DFT results

crystal & symmetry & system & functional & remark & result & measured \\
\hline
ZrPdSn & F-43m & (110) surface, 4.5 Å film & vdW-DF-cx & - & electron affinity 4.01 eV & - \\
Nb$_3$MoO$_6$ & R3 & - & PBEsol & doubtful & formation energy from the elements -2.20 eV atom⁻¹ & - \\
orthorhombic CrTaTe4 & #31 & - & LDA & - & total magnetic moment per atom 0.45 μB per atom & - \\
BiSbNb$_2$Cl$_{16}$ & C2 & - & optB86b-vdW & - & CBM effective mass 2.30 mₑ & - \\
HfTaSe4 & P2/m & - & LDA & doubtful: it includes the strain energy of another functional's geometry & formation energy from the elements -1.05 eV atom⁻¹ & - \\
Al5GaSb6 & Cm & (010) surface, 6.6 Å film & PBE & - & nearest-neighbor distance averaged over all atoms 2.692 Å; height difference between the highest and lowest nuclei in the film 4.928 Å; shortest interatomic contact 2.679 Å & - \\
WMoO$_6$ & P4cc & - & PBEsol & doubtful & CBM effective mass 0.24 mₑ & - \\
In$_4$AlAs$_5$ & Cm & - & r2SCAN & - & unit cell dimension a 7.374 Å; b-axis lattice constant 4.258 Å; lattice parameter c 17.57 Å & - \\
HfZr$_2$Se$_6$ & P$\bar{3}$1m & - & PBE+D3(BJ) & - & formation energy from the elements -1.35 eV atom⁻¹ & - \\
SnSiGe2 & P-4m2 & - & WC & doubtful: it includes the strain energy of another functional's geometry & mixing energy relative to SiGe and SnGe in the F$\bar{4}$3m structure 42.65 meV atom⁻¹ & - \\
VSnSe$_4$ & P2/m & - & r2SCAN+rVV10 & - & calculated energy gap 0.00 eV & - \\
Li$_2$RhPtGa$_4$ & R$\bar{3}$m & +2% in-plane biaxial strain, (0001)-oriented (pseudocubic {111}) & vdW-DF-C09 & - & density of states within about 0.4 eV of the Fermi energy 0.327 states/eV per atom & - \\
TaTiGe2Si2 & F222 & - & PBE & - & volume per atom 15.5 Å3/atom & - \\
HfSiO$_4$ & P$\bar{6}$m2 & - & HSE06 & - & calculated maximum gap around the Fermi energy 6.324 eV; calculated highest occupied to lowest unoccupied eigenvalue gap 6.324 eV & HfSiO4 (amorphous): band gap 6.0 eV \\
Sc$_2$F$_3$Br$_3$ & - & Se-for-Br substitution in a sheet, 1/12 substitution & PBE & - & unit cell dimension a 6.203 Å; separation of the outermost nuclei along the surface normal 2.835 Å; average of the 3 shortest interatomic distances from the doping site 2.819 Å; change in the in-plane area per atom -0.539 % & - \\
Cd2Hg2SeTe3 & Cm & - & Stillinger-Weber (force field) & - & aggregate shear-wave velocity V$_S$ 1.624 km/s; Debye temperature from elastic constants 170.0 K & - \\